We ran PBEsol on manganese at the zinc position in ordered Mg0.25Cd0.5Zn0.25S (space group P3m1) (1 in 4) and found that its net spin magnetisation per cell is 5 Bohr magnetons and its maximum site-projected spin moment is 4.020 Bohr magnetons.

We ran r2SCAN on neutral hydrogen in an interstitial position in α-titanium(III) chloride (32-atom cell) and found that its D(E) averaged from about 0.4 eV below to about 0.4 eV above E_F is 0.332 states/eV per atom, its spin polarisation of the electronic states near the Fermi level is 97.69 %, its net spin magnetisation per cell is 7 Bohr magnetons and its maximum site-projected spin moment is 0.758 Bohr magnetons.

We ran HSE06@PBE on a neutral selenium antisite on the tellurium site (site 1 of 2) in ordered In0.25Ga0.75Te0.25Se0.75 (space group P1) (32-atom cell) and found that its calculated largest spacing between adjacent energy levels near the Fermi level is 1.011 eV and its calculated electronic gap between occupied and empty levels is 1.011 eV.

When the (11-20) surface of AlBN2 (space group R3m) (5.7 Å film) is calculated with LDA, the electron affinity (EA) is 2.94 eV.

We ran r2SCAN on a neutral vacancy on the gallium sublattice (4-fold site) in YPtGa3 (space group I-4m2) (25-atom cell) and found that its mean outward displacement of first-shell atoms from the defect site is -0.592 angstrom and its max. displacement of host atoms is 0.595 angstrom.

We ran r2SCAN on HfTiGe2Si2 (space group F222) and found that its average volume per atom is 15.9 Å³/atom.

When the (001) surface of ordered Ge0.5Si0.5O2 (space group P21) (21.1 Å film) is calculated with PBEsol, the surface energy is 1.63 J m⁻².

We ran LDA on Cd substituting for Al in α-AlF3 (space group R-3c) (1 in 8) and found that its net spin magnetisation per cell is 1 Bohr magnetons and its maximum site-projected spin moment is 0.193 Bohr magnetons.

We ran PBEsol on the (110) surface of AlSb (space group F-43m) (8.8 Å film) and found that its ionization energy is 4.92 eV. In the lab, the (110) surface of AlSb (F-43m) shows an ionisation energy of 5.22 eV (single crystal, (110) face, 2e+17 carriers per cm³, 300 K, p-type, photoemission threshold).

When an ultrathin sheet of SiH (space group P-3m1) (2 layers) is calculated with r2SCAN+rVV10, the cleavage energy is 0.17 J m⁻².

We ran RPBE on the (010) surface of Os2P2NCl (space group Pc) (11.2 Å film) and found that its WF is 5.03 eV.

We ran LDA on the (10-10) surface of 6H-zinc(II) sulfide (7.7 Å film) and found that its ionization energy is 5.04 eV. When ZnS (phase not stated) is measured, the ionisation energy is 7.5 eV.